Calculated properties

w-AlN, Be_Al–Ca_Al pair, most stable geometry for each charge state / HSE06 hybrid DFT (remark: the pair may not be bound; not checked against measurements) / V_rel (q = -2, E_F = VBM): 8.9 Å3 / relaxation volume of the defect with charge -2, electron chemical potential at the CBM: -5.1 Å3 / rate of change of the formation energy with equibiaxial tensile strain in (001), charge -2, Fermi level at the top of the valence band: -429 meV/% / formation energy strain slope, uniaxial tension ∥ [100], q = -2, E_F − E_VBM = 0: -152 meV/%
monoclinic HfO2 (space group No. 14), S_O–H_i pair, most stable geometry for each charge state / HSE06 hybrid DFT (remark: not checked against measurements) / V_rel (q = +1, E_F = VBM): 5.1 Å3 / relaxation volume of the defect with charge +1, electron chemical potential at the CBM: 5.2 Å3 / rate of change of the formation energy with equibiaxial tensile strain in (001), charge +1, Fermi level at the top of the valence band: -291 meV/% / formation energy strain slope, uniaxial tension ∥ [100], q = +1, E_F − E_VBM = 0: 1 meV/%